Simulation summary

| Crystal | Space group | Method | Imaginary part of the interband dielectric function at 3 eV | Imaginary part of the interband dielectric function at 5 eV |
|---|---|---|---|---|
| tetragonal Au2Zn2In | I4/mmm | r2SCAN meta-GGA | 7.9 | 4.0 |
| tetragonal GdTl | P4/mmm | r2SCAN meta-GGA | 13 | 7.5 |